Computed values

At the r²SCAN level, Zn4CuAg3 (R-3m) shows a V/N of 15.0 A^3/atom.
According to r²SCAN+rVV10, CrIr2 (Cmcm) has a V/N of 13.2 A^3/atom.
According to MACE-MPA-0 (machine-learned potential), La2Ir2Au (P2/m) has a V/N of 23.9 A^3/atom.
According to r²SCAN+D3(BJ), Hf2TiSe2Te4 (C2/m) has a V/N of 28.2 A^3/atom.
According to EAM (force field), Ag3Cu (P4/nmm) has a V/N of 15.7 A^3/atom.
At the PET-OMat-S (machine-learned potential) level, LiFePb2O6 (C2/c) (remark: not the ground state) shows a V/N of 13.8 A^3/atom.
At the HSE06 level, MnFe3Ni8 (Fmmm) shows a V/N of 11.6 A^3/atom.
According to PBEsol, Sc3Pt2Ag3 (P-62m) has a V/N of 18.3 A^3/atom.
According to PBE0, Cs2InCl5 (I4mm) has a V/N of 37.9 A^3/atom.
At the HSE06 level, Cs2CuNbS4 (Fddd) shows a V/N of 31.9 A^3/atom.
According to SevenNet-0 (machine-learned potential), Nb3Co8Al (Pmmm) has a V/N of 12.5 A^3/atom.
At the MS0 level, BaSrSn2O4 (Pmm2) shows a V/N of 23.0 A^3/atom.
According to PBEsol, Ba2Au2Sn (C2/m) has a V/N of 29.4 A^3/atom.
At the SevenNet-0 (machine-learned potential) level, PrZnSbO (P4/nmm) shows a V/N of 21.5 A^3/atom.
According to SevenNet-l3i5+D3(BJ) (machine-learned potential), Sc4HfTiO10 (Amm2) has a V/N of 13.0 A^3/atom.
At the MACE-MPA-0 (machine-learned potential) level, NaZn4P3 (C2/m) shows a V/N of 19.0 A^3/atom.